Simulation summary

Formula & Space group & Case & Functional & Calculated minimum direct band gap [eV] & measured \\
\hline
orthorhombic HfSi3O8 & Immm, orthorhombic & same cell size and shape as GeSi3O8 & PBE0@PBE & 6.629 & - \\
PbTiO3 & R3m & on the lattice of BaTiO3 & PBEsol+U & 2.482 & - \\
monoclinic ordered Sn0.75Ge0.25O & P21, monoclinic & -3% biaxial strain parallel to (010), zero out-of-plane strain & HSE06@PBE & 2.081 & - \\
GeBiSbTe4 & - & sheet, +1% biaxial strain in its plane & GGA-PBE & 0.602 & - \\
trigonal ordered Sn0.125Si0.875C & P3m1, trigonal & sheared by +4.5% between the [0001] and [1-100] axes & r²SCAN & 2.727 & - \\
monoclinic GeSi5 & P2/m, monoclinic & - & GGA-PBE & 0.674 & - \\
tetragonal Ga2AlP3 & I-4m2, tetragonal & -1.5% biaxial strain parallel to (001) & PBE+D4 & 1.885 & - \\
β-Mg3As2 & - & - & HSE & 1.568 & Mg3As2 (cubic, Ia-3): band gap = 2.6 eV \\